crystal  space group  case  method  remark  result
clean α-Al2O3(0001) surface  -  surface Al atom (bonded to 3 O, and to Cl of the adsorbate; 0.3 Å above the adsorbate-free surface's top heavy atom) beside intact adsorbed SiH3Cl, areal coverage of 0.73 per square nanometer  r2SCAN on r2SCAN+rVV10 geometries  partly dissociated, with a bond stretched by over 18%; at best metastable, as a reacted form is lower; a bond of the surface opens  Q_Bader of Al (ground state) 2.47 e; net Bader charge of the core-ionized aluminum atom, core-hole charge included 2.91 e
aqueous conversion of [LaF2(OH)(H2O)5] (distorted square antiprismatic, singlet) to [LaF2(OH)(H2O)3] (octahedral, singlet)  -  water gained or lost referenced to the liquid  LC-ωPBE-D3(BJ)/SMD//B3LYP-D4 with no outer waters  not checked against measurements  standard Gibbs energy change at 25 °C -27.8 kJ/mol
amorphous HfO2 film on a monolayer of WSe2  -  O atom (bonded to 3 Hf at 1.98 to 2.15 Å; 5.1 Å from the defect's centre; 3.3 Å into the amorphous HfO2 from the interface) at a Se vacancy with added 2 F (charge 0; 1.3 Å into the monolayer WSe2 from the interface) in a stack  r2SCAN ΔSCF on HSE06+D3(BJ) geometries  atoms' shifts narrowly missed their lab check; one small model of the interface  EB(O 1s, with defect) − EB(O 1s, same atom without defect) -0.56 eV
melt-quenched amorphous InGaZnO4 (quench rate 3 K/ps)  -  O atom (bonded to 2 In and 1 Zn at 1.94 to 2.11 Å), no defects, quench #6  LAK on r2SCAN geometries  such values missed their lab check; a learned potential made the glass  ¹⁷O QCC (C_Q) 5.13 MHz
SiH2I2* → SiHI2* + H* on Si-terminated C54-TiSi2(111) with 15.4 F/nm² preadsorbed  -  supercell area of 1.36 nm²  harmonic transition-state theory on optB88-vdW//rev-vdW-DF2  the same calculation in rev-vdW-DF2 missed its lab check on clean surfaces' barriers; the surface itself rearranges; the layer rearranges into a lower form than its reference; the layer has a lower arrangement that the search missed; counts from the reactant's rearranged layer; the top may be too high, as its layer is in a higher form than the reactant's; may include a further rebuilding of the surface  log10 of the forward rate constant in s⁻¹ at 200 °C -0.3; log10 of the forward rate constant in s⁻¹ at 300 °C 2.0; log10 of the forward rate constant in s⁻¹ at 400 °C 3.6
O vacancy with added 2 F near the interface of SiO2 on Si(001) (model 3)  -  0.3 Å from interface 1 on the Si side  r2SCAN  one site in one model; one charge is only metastable; includes a wider rearrangement of the stack; the same calculation in HSE06 missed its lab check  (+2/0) charge transition level above the Si VBM -0.72 eV; (+1/0) charge transition level above the Si VBM -1.26 eV
bare Ta(110) slab  -  Al atom (in AlCl2; bonded to 2 Cl, and to 3 Ta of the surface) of the adsorbed product of the step AlCl3 → AlCl2* + Cl*, areal coverage of 0.81 per square nanometer  RPBE ΔSCF on r2SCAN+rVV10 geometries  not checked against measurements; the product may have lower forms  EB(Al 2p3/2) + Φ(adsorbate-free surface) − EB(Al 2p3/2 of Al bonded to 3 Cl in gas-phase AlCl3) -4.37 eV
amorphous indium-gallium oxide (1:1 In:Ga)  -  O atom (neighbours Ga at 1.85 Å (which has 5 O), Ga at 1.90 Å (6 O), Ga at 1.95 Å (5 O); 3.39 Å from the defect) at an O vacancy holding one H (charge +1; as H on metal; the missing O was bonded to 1 In and 2 Ga; nearest metals Ga at 1.9 Å, In at 2.3 Å, Ga at 2.8 Å, In at 3.5 Å and In at 3.6 Å)  r2SCAN  such values missed their lab check; a learned potential made the glass  ¹⁷O QCC (C_Q) 4.55 MHz; electric field gradient asymmetry parameter 0.49
BN  -  recoiling B atom, hexagonal BN structure, bonded to 3 N, 192-atom cell at 0 K, at r2SCAN+rVV10's lattice, kicked about 3° off [-1010], 3° from pointing at a bonded neighbour, on a line that passes 0.1 Å from the N atom 1.4 Å ahead, one trajectory after a recoil of 39.1 eV  r2SCAN  not checked against measurements  stored defect energy after relaxation 9.31 eV
TaN  P-6m2  free-standing 1.3 nm thick (0001) film, conduction along [1-100] at 300 K, ordered array of 6.7 nitrogen adatoms per nm² on the upper face of 9 atomic layers ending in tantalum on both sides  RPBE on rescaled r2SCAN geometries  not checked against measurements; a slightly lower magnetic state may exist; for the clean film: functionals differ widely on its moments  ballistic conductance relative to the clean film along the same crystal direction 0.810
Si(OCH3)4 + HI → SiI(OCH3)3 + CH3OH (gas-phase protonolysis)  -  -  ωB97M-V//ωB97X-D3(BJ)  -  ΔH_rxn at 298 K 32.5 kJ/mol; ΔGr at 1 bar and 100 °C 25.6 kJ/mol; ΔGr at 1 bar and 200 °C 23.1 kJ/mol; ΔGr at 1 bar and 300 °C 20.6 kJ/mol; ΔGr at 1 bar and 400 °C 18.0 kJ/mol
bare ruthenium (0001) substrate  -  band of the rock of CH3 bonded to Al (mixed with the Al-C stretch of CH3 bonded to Al; the higher in wavenumber of 2 such; one mode per cell) at the reacting site after the step AlMe3 → AlMe2* + Me*, 1.0 nm² surface cell  r2SCAN+rVV10  such values missed their lab check in r2SCAN+rVV10; the product may have lower forms  harmonic frequency 671 cm-1
zinc-blende AlAs  F-43m  Al on As's site, net spin 3 μB at charge +1 and 2 μB at charge 0  r2SCAN  such values missed their lab check  spectral width of the emission at T = 0 K (e⁻ capture, initial q = +1) 0.17 eV; emission FWHM at 0 K for hole capture in charge state 0 0.17 eV
diamond cubic Si  Fd-3m  Au on Si's site next to interstitial Cr, charge +1, spin 1, about C3v symmetry, nucleus: Si with 4 Si at 2.36 Å, 6.1 Å from the atom with the most spin, mean of 6 alike  HSE06  may be spin-contaminated; the isotropic part lacks core polarization  weakest principal silicon-29 hyperfine coupling 6.09 MHz; ²⁹Si A-tensor principal component of second-largest magnitude 6.40 MHz; ²⁹Si HF tensor principal value Aii (largest in magnitude) 11.5 MHz
gas-phase silylation TS for W(CH3)6 + Si2H6 → W(SiH3)(CH3)5 + SiH3CH3  -  singlet PES  ωB97X-D3(BJ)  -  W···C separation in the bond undergoing cleavage 2.31 Å; Mayer bond order for the W-C bond being cleaved 0.61; Si···Si distance (breaking bond) 2.68 Å; Mayer bond index of the cleaving Si–Si bond 0.30; r(W–Si) for the bond being formed 2.65 Å; Mayer bond order of the forming W-Si bond 0.71
amorphous gallium-zinc oxide (5:1 Ga:Zn)  -  O atom (neighbours Ga at 1.86 Å (which has 4 O), Ga at 1.89 Å (4 O), Ga at 1.98 Å (4 O); 1.81 Å from the defect) at an O vacancy (charge +2; the missing O was bonded to 3 Ga; nearest metals Ga at 1.8 Å, Ga at 2.4 Å, Ga at 2.6 Å, Ga at 2.9 Å and Ga at 3.3 Å)  r2SCAN with a full core hole  such values missed their lab check; a learned potential made the glass; includes a lasting rearrangement of the glass  change in oxygen K-edge X-ray absorption onset energy from that of the same atom without the defect -0.22 eV; ΔE_centroid (O K-edge XAS, relative to the same atom without the defect) -0.39 eV
MgO  Fm-3m  Ga–Ga complex (Ga_{Mg}–Ga_{Mg}), most stable configuration of each charge state  HSE06  not checked against measurements  ΔE^f (q = 0, hydrostatic, ΔV/V0 = -1.5%) 198 meV; ΔE^f (q = 0, hydrostatic, ΔV/V0 = +1.5%) -192 meV; strain-induced change in formation energy of the defect in charge state 0, most favourable orientation, (001) biaxial strain of -2% 364 meV; strain-induced change in formation energy of the defect in charge state 0, most favourable orientation, (001) biaxial strain of +2% -346 meV; formation energy at -1% strain under [110] uniaxial stress relative to the unstrained crystal, charge state 0, energetically most favourable orientation 62 meV; formation energy at +1% strain under [110] uniaxial stress relative to the unstrained crystal, charge state 0, energetically most favourable orientation -104 meV
Mo  Im-3m  randomly placed Ar atoms on Mo sites, defect-to-lattice-site ratio 6.0:100, frozen ions, orientationally averaged  PBEsol + Kubo-Greenwood  -  residual (zero-temperature) resistivity 48.6 μΩ-cm; ratio of residual resistivity ρ0 to defect content 8.1 μΩ cm per % of sites
hydroxylated w-ZnO(10-10), 3.0 OH_t + 3.0 OH_b + 3.0 H2O per nm²  -  surface O atom (bonded to H and Zn, and to Al of the adsorbate; accepting an H bond from O; 0.1 Å above the adsorbate-free surface's top heavy atom) beside the adsorbed product of the step O-H* + AlMe3 → O-AlMe2* + CH4, areal coverage of 0.75 per square nanometer  HSE06 ΔSCF on r2SCAN+rVV10 geometries  its lab check passed, but had no case like this; the product may have lower forms  O 1s core-level binding energy (CLBE, from the surface's pre-adsorption vacuum level, aligned to one measured peak) 537.20 eV; binding energy offset of the oxygen 1s photoemission peak from the substrate's own peak 2.25 eV
rutile TiO2  -  substitutional Ru impurity at the Ti site, overall spin moment 1 μB when the defect charge is -1, 0 μB when it is -2  r2SCAN  depends on the cell's size; the host also self-traps holes; such values missed their lab check  emission FWHM at 0 K for hole capture in charge state -2 0.39 eV
ZrN  Fm-3m  free-standing 1.07 nm diameter [110] nanowire, periodic Zr12N12 cell of 24 atoms, current parallel to the wire, at 300 K  r2SCAN  not checked against measurements; magnetic here, unlike the bulk, perhaps spuriously  ballistic conductance at E − EF = -0.2 eV 4.03 G₀; ballistic conductance at E − EF = -0.1 eV 4.84 G₀; ballistic conductance at E − EF = +0.1 eV 5.11 G₀; ballistic conductance at E − EF = +0.2 eV 4.82 G₀
diffusion of the interstitial B in bulk RuAl  -  -  RPBE  the same calculation in r2SCAN missed its lab check  diffusion barrier 1.30 eV
fluorite CeO2  -  substitutional Mn impurity at the Ce site  r2SCAN  -  shortest Mn–O separation, defect charge -1 1.89 Å; Mn displacement from the ideal lattice site, charge state -1 0.88 Å
α-quartz SiO2  P3_221  F–Hf complex (F_{O}–Hf_{Si}), spin magnetic moments of 1 and 0 μB in charge states 0 and -1, respectively, metastable in charge state 0  HSE06  one charge is never the lowest (negative U); it has rearranged away from the named sites; such values missed their lab check  E_rel (q = 0, from the q = -1 geometry) 1.92 eV; E_rel (q = -1, from the q = 0 geometry) 3.09 eV
amorphous Ga-Zn oxide (Ga:Zn = 1:2)  -  O atom (bonded to 2 Ga and 1 Zn; to 2 Ga and 2 Zn without the defect; 3.12 Å from the defect) at interstitial H (charge -1; as H on metal; nearest metals Ga at 1.5 Å, Ga at 2.6 Å, Zn at 2.9 Å, Zn at 3.0 Å and Ga at 3.1 Å)  r2SCAN  not checked against measurements; a learned potential made the glass; usually not the lowest form at this charge; includes a lasting rearrangement of the glass; without the cell's charged background, about 0.2 eV higher per unit of positive charge; with the core hole its sign may differ  O 1s binding energy shift in the initial-state approximation, relative to the O mean in the pristine film 0.03 eV; defect-induced initial-state shift in the O 1s binding energy of the same atom -0.47 eV
reaction Co(EtCp)2(g) + AlCl3(g) + 13/2 H2(g) → CoAl(s) + 7 C2H4(g) + 3 HCl(g)  -  -  r2SCAN+rVV10//rev-vdW-DF2  this method missed its lab check, putting depositions too far uphill  reaction energy (electronic) 4.06 eV; ΔG at 200 °C with each gas at 1 bar 2.64 eV; ΔG at 300 °C with each gas at 1 bar 2.24 eV; ΔG at 400 °C with each gas at 1 bar 1.86 eV
hydroxylated (111) surface of bixbyite-type In2O3, bearing 3.4 bridging OH groups per square nanometre  -  reaction O-H* + SnCl4 → O-SnCl3* + HCl (first ligand exchange), 1.78 nm² supercell  HSE06-D3(BJ)//r2SCAN+rVV10  r2SCAN+rVV10 missed its lab check on barriers; a lower path may exist  ΔE‡ (from the adsorbed state) 1.36 eV; energy of the transition state above the separated reactants -0.69 eV; reverse activation barrier measured from the adsorbed final state 0.37 eV; maximum uphill energy along the full pathway through desorption, from any state to any later one 1.46 eV
β-Si3N4(0001) with 6.0 NH2 and 6.0 NH per nm², then modified (NH2 replaced by Cl: 0.7 per nm²)  -  recoil ejection of SiCl from the surface, SiCl given 37.37 eV along the outward surface normal as one unit, bound by 3 Si-N bonds, Si 2.30 Å beneath the top atom, 1.50 nm² cell, T = 0 K, one MD run, leaving fragment counted as the kicked atoms and any ligands that stayed on them, without those that detached  r2SCAN molecular dynamics  -  restoring force on the departing fragment at 5.08 fs 7.58 eV/Å; restoring force on the departing fragment at 10.23 fs 9.27 eV/Å; restoring force on the departing fragment at 15.46 fs 6.24 eV/Å; restoring force on the departing fragment at 21.62 fs 3.73 eV/Å; restoring force on the departing fragment at 26.93 fs 3.43 eV/Å; restoring force on the departing fragment at 33.24 fs 3.66 eV/Å
GaAs  F-43m  As vacancy at the Ga core of the Lomer edge dislocation, Burgers vector 1/2⟨110⟩, line along ⟨110⟩, glide plane (001), core structure: 5/7 ring, one defect per 16.0 Å of line  r2SCAN  not checked against measurements; the crystal between the cell's cores is strongly sheared  (+1/-1) transition level above the bulk valence band maximum for the defect in bulk material 0.57 eV; (-1/-3) transition level above the bulk valence band maximum for the defect in bulk material 0.81 eV
bare NiSi(010), in the setting Pnma, whose b is the shortest axis  -  recoil ejection of Ni from the surface, outward kick perpendicular to the surface on the Ni atom (3 Ni-Ni plus 4 Ni-Si surface bonds, 0.03 Å below the top atom), 1.13 nm² supercell at 0 K, one trajectory after 7.637 eV recoil  r2SCAN molecular dynamics  -  strongest attractive force pulling the nickel atom back towards the surface 2.79 eV/Å; Ni rise at F_max 1.22 Å; polar emission angle as the Ni comes clear of the surface 30 degrees; lateral kinetic energy of the Ni atom as it clears the surface 0.04 eV; kinetic energy of the substrate when Ni clears the surface 0.97 eV; largest slab-atom displacement at the moment the ejected Ni comes clear 2.90 Å
NbN  P-6m2  substitutional Sn impurity at the Nb site  PBEsol on r2SCAN geometries  not checked against measurements  dissolution energy of Sn with elemental bulk Sn and Nb as reference states 5.00 eV
(0001)-oriented hexagonal La2O3 with a hydroxylated surface (OH coverage: 10.0 nm⁻²)  -  band of the O-H stretch of OH bonded to three La (the higher in wavenumber of 2 such; 3 modes per cell) at the reacting site before the step O-H* + MoO2Cl2 → O-MoO2Cl* + HCl, 1.2 nm² surface cell  r2SCAN+rVV10  not checked against measurements; one of several forms of this termination  out-of-plane IR intensity per cell 21 km/mol